| Compound | Case | Functional | Remark | Quadrupole coupling C_Q of ⁶⁷Zn [MHz] | Field-gradient asymmetry η |
|---|---|---|---|---|---|
| amorphous InGaZnO4 (cooled at 3 K/ps) | Zn atom (bonded to 4 O; 2.91 Å from the defect) (the lower in coupling of 2 such) at an O vacancy holding one H (charge -1; as H on metal; the missing O was bonded to 2 In and 1 Zn; nearest metals Zn at 1.4 Å, Ga at 1.5 Å, In at 2.4 Å, Zn at 2.9 Å and Zn at 3.5 Å) | r2SCAN | such values missed their lab check; a learned potential made the glass; metals trap two of the electrons, and in HSE06 such forms are almost never as stable as charge +1 | 27.4 | 0.84 |